| Crystal | Symmetry | System | Method | Result |
|---|---|---|---|---|
| C15 V2Ta | - | uniaxially strained by -1% along [001] | MACE-MPA-0 (machine-learned potential) | strain-induced change in total energy 1.304 meV atom⁻¹; tension-positive uniaxial stress -2.730 GPa |
| ZrNbNi2 intermetallic | No. 6 | -3.6% axial strain along [010] at fixed cross-section | PET-OMAD-S (machine-learned potential) | strain-induced change in total energy 14.30 meV atom⁻¹; tension-positive uniaxial stress -8.926 GPa |
| Be | No. 194 | (0001)-plane biaxial strain: -0.8% | PET-OMAD-S (machine-learned potential) | strain-induced change in total energy 1.025 meV atom⁻¹; direction-averaged in-plane stress σip (positive for tension) -2.739 GPa |
| buetschliite (CaK2C2O6) | - | (0001)-plane biaxial strain: -3% | r²SCAN | strain-induced change in total energy 11.24 meV atom⁻¹; direction-averaged in-plane stress σip (positive for tension) -4.262 GPa |
| MgZnS2 (magnesium zinc sulfide) | No. 8 | biaxially strained by +2.4% in the (001) plane, cell otherwise fixed | MACE-MPA-0 (machine-learned potential) | strain-induced change in total energy 10.86 meV atom⁻¹; direction-averaged in-plane stress σip (positive for tension) 3.157 GPa |
| GaAl2Sb3 (gallium aluminum antimonide) | No. 156 | (10-10)-plane biaxial strain: +2.4% | GGA-PBE | strain-induced change in total energy 10.43 meV atom⁻¹; direction-averaged in-plane stress σip (positive for tension) 2.217 GPa |
| α-quartz SiO2 | No. 152 | (0001)-plane biaxial strain: -1.5% | Vashishta (force field) | strain-induced change in total energy 1.365 meV atom⁻¹; direction-averaged in-plane stress σip (positive for tension) -1.179 GPa |
| SnMoS4 (tin molybdenum sulfide) | No. 187 | (0001)-plane biaxial strain: +1% | DFT-LDA | strain-induced change in total energy 2.657 meV atom⁻¹; direction-averaged in-plane stress σip (positive for tension) 2.338 GPa |
| Ga3O4 (gallium oxide) | No. 227 | uniaxially strained by +0.8% along [001] | GFN1-xTB (tight binding) | strain-induced change in total energy 0.263 meV atom⁻¹; tension-positive uniaxial stress 0.925 GPa |
| Y2InGa3N6 | P31m | -3% biaxial strain in the (0001) plane, other dimensions held | GGA-PBEsol | strain-induced change in total energy 25.47 meV atom⁻¹; direction-averaged in-plane stress σip (positive for tension) -10.07 GPa |
| T1-phase NbNaO3 | - | (001)-plane biaxial strain: -1.5% | GGA-PBEsol | strain-induced change in total energy 5.006 meV atom⁻¹; direction-averaged in-plane stress σip (positive for tension) -4.253 GPa |
| Fe5CoPtNi intermetallic | No. 123 | uniaxially strained by -1.6% along [010] | MACE-MPA-0 (machine-learned potential) | strain-induced change in total energy 0.850 meV atom⁻¹; tension-positive uniaxial stress -1.340 GPa |